- tetragonal-phase (P4mm) BaTiO$_3$(001) with RuO$_2$-terminated SrRuO$_3$(001) top and bottom contacts shorted together, 17 cation planes thick, ending in BaO, cubic perovskite SrRuO3 strained to fit the film, abrupt single-domain model, with La in place of all the outermost cations at its top interface, polarized away from the top interface, reached by spontaneous reversal from the opposite polarity: r²SCAN+rVV10 (remark: not checked against measurements; sensitive to spin; a band edge is near the Fermi level in r2SCAN+rVV10, so carriers may spill into the film) electric displacement field at the center of the film 31.5 μC cm⁻²
- tetragonal-phase (P4mm) PbTiO$_3$(001) with SrO-terminated SrRuO$_3$(001) top and bottom contacts shorted together, 17 cation planes thick, ending in TiO2, cubic perovskite SrRuO3 strained to fit the film, abrupt single-domain model, with Hf in place of all the outermost cations at its top interface, polarized away from the top interface: r²SCAN+rVV10 (remark: not checked against measurements; sensitive to spin; carriers spilled into the film in r2SCAN+rVV10, so barriers and fields reflect a pinned band edge, not the interface) electric displacement field at the center of the film 62.3 μC cm⁻²
- a shorted capacitor of wurtzite AlN (0001) between Ti-ended TiN(111) electrodes, 12 cation planes thick, rock-salt TiN strained to fit the film, abrupt single-domain model: r²SCAN+rVV10 (remark: not checked against measurements; sensitive to spin) electric displacement field at the center of the film 136.4 μC cm⁻²
- tetragonal P4mm PbTiO$_3$(001) slab between two TiN(001) contacts held at the same potential, 17 cation planes thick, ending in TiO2, rock-salt TiN strained to fit the film, abrupt single-domain model: r²SCAN+rVV10 (remark: not checked against measurements; the electrode is strained by up to 8.1%; sensitive to the k-mesh; carriers spilled into the film in r2SCAN+rVV10, so barriers and fields reflect a pinned band edge, not the interface) electric displacement field at the center of the film 78.9 μC cm⁻²
- a shorted capacitor of tetragonal (P4mm) KNbO3 (001) between SrO-ended SrVO3(001) electrodes, 17 cation planes thick, ending in NbO2, cubic perovskite SrVO3 strained to fit the film, abrupt single-domain model: r²SCAN+rVV10 (remark: not checked against measurements; sensitive to the k-mesh; carriers spilled into the film in r2SCAN+rVV10, so barriers and fields reflect a pinned band edge, not the interface) electric displacement field at the center of the film 25.8 μC cm⁻²
- a shorted capacitor of tetragonal (P4mm) BaTiO3 (001) between Cr(001) electrodes, 17 cation planes thick, ending in TiO2, bcc Cr strained to fit the film, abrupt single-domain model: r²SCAN+rVV10 (remark: not checked against measurements; sensitive to spin; carriers spilled into the film in r2SCAN+rVV10, so barriers and fields reflect a pinned band edge, not the interface) electric displacement field at the center of the film 23.9 μC cm⁻²
- a shorted capacitor of tetragonal (P4mm) PbTiO3 (001) between Ir-ended IrAl(001) electrodes, 17 cation planes thick, ending in PbO, CsCl-type IrAl strained to fit the film, abrupt single-domain model: r²SCAN+rVV10 (remark: not checked against measurements; the electrode is strained by up to 8.3%; sensitive to the k-mesh) electric displacement field at the center of the film 92.2 μC cm⁻²
- short-circuited metal-insulator-metal stack (metal: Al(111), insulator: wurtzite GaN(0001)), 8 cation planes thick, fcc Al strained to fit the film, single domain: r²SCAN+rVV10 (remark: not checked against measurements; an electrode reconstructed; an interface reacted; sensitive to the k-mesh) electric displacement field at the center of the film 134.7 μC cm⁻²
- tetragonal (P4mm) KNbO$_3$(001) sandwiched between short-circuited Ag(001) electrodes, 16 cation planes thick, ending in NbO2 below and KO above, fcc Ag strained to fit the film, abrupt single-domain model, polarized toward the top interface, reached by spontaneous reversal from the opposite polarity: r²SCAN+rVV10 (remark: not checked against measurements; sensitive to the k-mesh; carriers spilled into the film in r2SCAN+rVV10, so barriers and fields reflect a pinned band edge, not the interface) electric displacement field at the center of the film 47.0 μC cm⁻²
- short-circuited SrMoO$_3$(001)/wurtzite AlN(0001)/SrMoO$_3$(001) capacitor with MoO$_2$-terminated electrodes, 8 cation planes thick, cubic perovskite SrMoO3 strained to fit the film, single domain: r²SCAN+rVV10 (remark: not checked against measurements; an electrode reconstructed; an interface reacted; sensitive to spin) electric displacement field at the center of the film 128.0 μC cm⁻²
- a shorted capacitor of tetragonal (P4mm) PbTiO3 (001) between SrO-ended SrVO3(001) electrodes, 17 cation planes thick, ending in TiO2, cubic perovskite SrVO3 strained to fit the film, abrupt single-domain model: r²SCAN+rVV10 (remark: not checked against measurements; sensitive to spin; carriers spilled into the film in r2SCAN+rVV10, so barriers and fields reflect a pinned band edge, not the interface) electric displacement field at the center of the film 63.2 μC cm⁻²
- tetragonal (P4mm) PbTiO$_3$(001) sandwiched between short-circuited Ag(001) electrodes, 17 cation planes thick, ending in PbO, fcc Ag strained to fit the film, abrupt single-domain model: r²SCAN+rVV10 (remark: not checked against measurements; the electrode is strained by up to 5.0%; sensitive to the k-mesh; a band edge is near the Fermi level in r2SCAN+rVV10, so carriers may spill into the film) electric displacement field at the center of the film 60.5 μC cm⁻²